According to ωB97M-V//PBE0-D3(BJ), the gas-phase reaction Sn(nPr)Cl3 → SnHCl3 + propene (remark: not checked against measurements) has a reaction enthalpy ΔHr at T = 298 K of 124.5 kJ/mol, a reaction free energy at 298 K and 1 bar of 77 kJ/mol, a reaction free energy at 500 K and 1 bar of 41 kJ/mol and a reaction free energy at 700 K and 1 bar of 6 kJ/mol. At the r2SCAN-D4//PBE0-D3(BJ) level, the gas-phase reaction SiBr4 + HF → SiFBr3 + HBr shows a reaction enthalpy ΔHr at T = 298 K of -56.5 kJ/mol. According to ωB97M-V//PBE0-D3(BJ), the gas-phase reaction Al(CH3)2Cl → Al(CH3)Cl + CH3 (remark: not checked against measurements) has a reaction enthalpy ΔrH at T = 298 K of 356.0 kJ/mol. At the PBE0-D3(BJ) level, the gas-phase reaction Be(NEtMe)2 → Be(NHMe)(NEtMe) + C2H4 (remark: not checked against measurements) shows a reaction enthalpy ΔHr at T = 298 K of 96.8 kJ/mol and a reaction entropy at 298 K and 1 bar of 174 J/(mol K). According to PBE0-D3(BJ), the gas-phase reaction PH2(tBu) + H2O → PH2(OH) + isobutane (remark: not checked against measurements) has a reaction enthalpy ΔHr at T = 298 K of -2.2 kJ/mol and a reaction entropy at 298 K and 1 bar of 14 J/(mol K). According to PW6B95-D3(BJ)//ωB97X-D3(BJ), the gas-phase reaction Al(CH3CH(CH3)O)(CH3)2 + Si(NH2)4 → Al(CH3)2(NH2) + Si(NH2)3(OCH(CH3)2) (second reactant: a molecular model of an amino group; surface modeled: silicon nitride) (remark: not checked against measurements; the pair has a much lower bound form, so the molecule may stay on the site instead) has an enthalpy change of the reaction at 298 K of -3.8 kJ/mol. According to r2SCAN-D4//PBE0-D3(BJ), the gas-phase reaction TiCl4 + NH3 → TiCl3(NH2) + HCl (remark: not checked against measurements) has a reaction enthalpy ΔHr at T = 298 K of 66.1 kJ/mol. According to PBE0-D3(BJ), the gas-phase reaction Nb(OiPr)5 + NH3 → Nb(NH2)(OiPr)4 + iPrOH (remark: not checked against measurements) has a reaction enthalpy ΔHr at T = 298 K of 49.0 kJ/mol and a reaction entropy at 298 K and 1 bar of 30 J/(mol K). According to PBE0-D3(BJ), the gas-phase reaction WCl6 + NH3 → WCl5(NH2) + HCl (remark: not checked against measurements) has a reaction enthalpy ΔHr at T = 298 K of 5.6 kJ/mol and a reaction entropy at 298 K and 1 bar of 13 J/(mol K). At the r2SCAN-D4//PBE0-D3(BJ) level, the gas-phase reaction MoO2(acac)2 + NH3 → MoO2(NH2)(acac) + Hacac (acac: acetylacetonato) (remark: not checked against measurements) shows a reaction enthalpy ΔHr at T = 298 K of 68.8 kJ/mol. At the r2SCAN-D4//ωB97X-D3(BJ) level, the gas-phase reaction Hf(CH3O)3Cp + SiF(OH)(OSiH3)2 → Hf(OSiF(OSiH3)2)(CH3O)3 + CpH (second reactant: a molecular model of a silanol beside a fluoride; surface modeled: silica) (remark: not checked against measurements) shows an enthalpy change of the reaction at 298 K of -21.8 kJ/mol. At the r2SCAN-D4//ωB97X-D3(BJ) level, the gas-phase silylation reaction Al(C2H5)3 + Si2H6 → Al(C2H5)2(SiH3) + SiH3CH2CH3 (remark: not checked against measurements) shows an enthalpy change of the reaction at 298 K of -6.8 kJ/mol. According to ωB97M-V//PBE0-D3(BJ), the gas-phase reaction MoO(OiPr)4 → Mo(O)H(OiPr)3 + Me2CO (remark: not checked against measurements) has a reaction enthalpy ΔHr at T = 298 K of 124.3 kJ/mol, a reaction free energy at 298 K and 1 bar of 62 kJ/mol, a reaction free energy at 500 K and 1 bar of 18 kJ/mol and a reaction free energy at 700 K and 1 bar of -24 kJ/mol. According to PBE0-D3(BJ), the gas-phase reaction Sn(NMe2)2 → SnH(NMe2) + MeN=CH2 (remark: not checked against measurements) has a reaction enthalpy ΔHr at T = 298 K of 134.6 kJ/mol and a reaction entropy at 298 K and 1 bar of 170 J/(mol K). According to CCSD(T)//PBE0-D3(BJ), the gas-phase reaction AlH2I → AlH2 + I (remark: not checked against measurements) has a reaction enthalpy ΔrH at T = 298 K of 351.8 kJ/mol. At the PBE0-D3(BJ) level, the gas-phase reaction MoO2Cl → MoO2 + Cl shows a reaction enthalpy ΔrH at T = 298 K of 441.4 kJ/mol and a reaction entropy at 298 K and 1 bar of 121 J/(mol K).